DFT results

When HfMn4Ga [F-43m] is calculated with r²SCAN, the Hf-5d N(E_F) per eV per Hf atom is 0.43, the Mn-3d N(E_F) per eV per Mn atom is 0.55, the Ga-4s N(E_F) per eV per Ga atom is 0.021 and the Ga-4p N(E_F) per eV per Ga atom is 0.27.

When ZrNbCr4 [F-43m] is calculated with r²SCAN, the ΔH_f is 0.16 eV/atom.

We ran r²SCAN on Ca2LaZn [I4/mmm] and found that its elastic constant C11 is 51.8 GPa, its elastic constant C12 is 18.1 GPa, its elastic constant C13 is 17.5 GPa, its elastic constant C33 is 39.4 GPa, its elastic constant C44 is 19.1 GPa and its elastic constant C66 is 21.2 GPa.

When Tl2AgMnCl6 [I4/m] is calculated with r2SCAN+U+rVV10, the calculated band gap of the insulating spin channel is 3.94 eV.

When elpasolite Rb2KBiF6 is calculated with r2SCAN shifted to the HSE06 gap + spin-orbit coupling, the direct absorption edge (α = 10 μm⁻¹) is 5.40 eV, the absorption coefficient at 589 nm from direct transitions is 0.00 per μm and the ideal solar cell efficiency for a 0.5 μm thick absorber with direct absorption only is 0.0 %.

When KLiGeCl4 [P21/m] is calculated with r2SCAN+rVV10 shifted to the HSE06 gap, the refractive index at 589 nm for light polarized nearly perpendicular to the ab plane is 1.81, the refractive index at 589 nm for light polarized along b is 1.84 and the n(589 nm) at 8° from the a axis is 1.92.

When C16H12N2O6Zn [P-1] is calculated with r2SCAN+rVV10, the density of states effective mass for electrons is 3.9 m0, the effective conduction band density of states (300 K) is 2e+20 per cm³, the spacing of the two lowest CBs is 0.06 eV, the hole effective mass m_h* is 28 m0, the m_dh* is 8.4 m0 and the N_v at 300 K is 6.2e+20 per cm³.

When Rb2Y2Te3Se [P3m1] is calculated with r2SCAN + spin-orbit coupling, the spin-splitting energy ΔE (VB) is 0.00 meV and the conduction-band spin splitting Δ_c is 0.00 meV.